[GGA-PBEsol] rhombohedral Au6 Ga3 Sr2 (R-3c), after r2SCAN structural relaxation: mean Fermi velocity vF = 6.07 ×10⁵ m/s
[B2GP-PLYP-D3(BJ)//ωB97X-D3(BJ)] polar dissociation of an isolated CrO2(OH) molecule to CrO2⁺ and OH⁻ by electron impact (remark: not checked against measurements; the double hybrid and the other functionals disagree; spin-contaminated): reaction threshold energy from thermochemistry at 0 K = 9.63 eV
[ωB97M-V//ωB97X-D3(BJ)] gaseous RuEt(CO)⁻, anion of: carbonyl(ethyl)ruthenium (remark: a ground state's spin is unsure): GS spin multiplicity = 1
[r²SCAN] low-density non-crystalline InGaZnO4 (mass density 5.24 g/cm³), In atom (bonded to 4 O; 2.68 Å from the defect) at an O vacancy holding two H (charge +2; as one H on metal and a hydroxyl; the missing O was bonded to 2 Ga and 1 Zn; nearest metals Ga at 1.9 Å, Ga at 1.9 Å, Zn at 2.6 Å, In at 3.6 Å and Ga at 3.8 Å) (remark: such values missed their lab check, which had only other elements; a learned potential made the glass): quadrupole coupling constant C_Q of ¹¹⁵In = 229 MHz, ηQ = 0.84
[r2SCAN+rVV10] bare, unpassivated (100) TiN, F atom (bonded to B) of intact adsorbed BF3, adsorbed at a surface density of 0.86 × 10¹⁴ per cm²: internuclear distance of the fluorine-boron bond = 1.38 Å, height relative to the topmost heavy atom of the surface before adsorption = 2.4 Å
[HSE06 ΔSCF on r2SCAN+rVV10 geometries] SiO2(101) (α-cristobalite, single SiOH: 4.9 nm⁻²), C atom (in a molecule with no bond to the surface; bonded to 2 H and 2 C; C-C 1.53 Å) of intact adsorbed BuPO3H2, adsorbed at a surface density of 0.61 × 10¹⁴ per cm² (remark: not checked against measurements): core-level C 1s binding-energy shift (relative to C bonded to 2 H and 2 C in gaseous BuPO3H2, 1.52 and 1.53 Å from its heavy neighbours) = -0.10 eV
[r2SCAN+rVV10] WCl6 on the 0.25 ML hcp-O (2×2) precovered Ru(0001) surface, coverage 0.99 per nm², reacted: split into WCl4 (on O and Ru) and 2 × Cl (on Ru), 2 W-Cl bonds opened: closest bonding distance of adsorbate W to surface Ru = 2.53 Å, closest bonding distance of adsorbate Cl to surface Ru = 2.41 Å, closest bonding distance of adsorbate W to surface O = 1.75 Å
[HSE] 4H-SiC, arsenic dopant on a silicon site paired with the carbon vacancy, 4H polytype, charge 0, spin 1/2, on the hexagonal site of Si and the quasi-cubic site of C, about Cs symmetry, nucleus: Si with 3 C at 1.88 Å, with the most spin (remark: the isotropic part lacks core polarization): smallest-magnitude principal value of the ²⁹Si hyperfine tensor = -370 MHz, intermediate-magnitude principal value of the ²⁹Si hyperfine tensor = -371 MHz, silicon-29 hyperfine interaction along the principal axis of strongest coupling = -522 MHz
[r2SCAN + T-matrix and Boltzmann transport] diamond cubic Si (Fd-3m), interstitial Au, charge +1, no free-carrier scattering, 1e20 defects/cm³ (remark: this method missed its lab check on dopants that give free carriers; rough, as an atom is too loosely held to be harmonic): relative decrease in lattice thermal conductivity κL at room temperature = 73 %, additional thermal resistivity at room temperature = 16 m K/kW
[rev-vdW-DF2] one Ga atom on free-standing monolayer 1H-TaS2 with one S vacancy in the upper face (remark: the same calculation in r2SCAN+rVV10 missed its lab check): transition-state energy relative to the isolated atom, for passage through the sheet = 0.76 eV, transition-state energy of through-layer migration, bulk gallium as reference = 3.42 eV, energy at the through-sheet saddle point with respect to an adatom on the defect-free sheet = 4.00 eV
[a collision-limit estimate on ωB97M-V//PBE0-D3(BJ)] gas-phase reaction TiCl3(OPh) → TiCl3 + OPh (remark: not checked against measurements; unsure, as CCSD(T) disagrees): maximum possible log10 k∞ at 200 °C, k∞ in s⁻¹ = -13.9, maximum possible log10 k∞ at 300 °C, k∞ in s⁻¹ = -8.2, maximum possible log10 k∞ at 400 °C, k∞ in s⁻¹ = -4.2
[PBE0-D3(BJ)//ωB97X-D3(BJ)] gaseous WO2H, name: hydridodioxotungsten (remark: not checked against measurements): IP_vert = 9.56 eV, adiabatic ionisation energy = 9.02 eV, vertical electron affinity (VEA) = 1.81 eV
[ωB97M-V//ωB97X-D3(BJ)] loss of NH2⁺ from gaseous As(NH2)3⁺ to leave neutral As(NH2)2 (remark: not checked against measurements): E_diss at 0 K = 5.99 eV
[ωB97M-V//r2SCAN+rVV10] a-Al2O3 (7.2 OH/nm²), reaction O-H* + MoO2Br2 → O-MoO2Br* + HBr at a full inhibitor layer of acetic acid (bound by AcOH + OH* → C2H3O2* + H2O; 5.4 per nm²), cell footprint 1.11 nm² (remark: not checked against measurements; one patch of a glass that a learned potential made; the reference layer relaxed to a lower form; the slab has a lower form): ETS − E(separated reactants) = 0.93 eV, ETS − EIS, with the adsorbed state as initial state (IS) = 1.98 eV, ΔETS = ETS(with inhibitor) − ETS(without inhibitor), best site on each surface = 1.86 eV, reaction energy including product desorption, relative to the separated reactants = 0.95 eV
[RPBE//r2SCAN+rVV10] clean Mo(110), reaction AlMe2(OiPr) → AlMe(OiPr)* + Me* (dissociative adsorption), cell cross-section 1.12 nm² parallel to the surface (remark: r2SCAN+rVV10 missed its lab check on barriers; a higher saddle may lie on the way; the saddle covers only a later part of the step): barrier height with respect to the start of the path = 0.05 eV, saddle-point energy relative to the separated reactants = -0.89 eV, reverse reaction barrier = 0.23 eV
[r2SCAN + a Boltzmann size-effect model] orthorhombic Mo1 Pt1 (Pmma), (010) single crystal, in-plane transport perpendicular to [100], fully diffuse surface scattering (p = 0) (remark: not checked against measurements; its bulk resistivity comes from a calculation that missed its lab check): ρ(295 K) of a square wire, w = h = 5 nm = 71.2 uOhm cm, ρ(295 K) of a square wire, w = h = 10 nm = 52.0 uOhm cm, ρ(295 K) of a square wire, w = h = 20 nm = 42.1 uOhm cm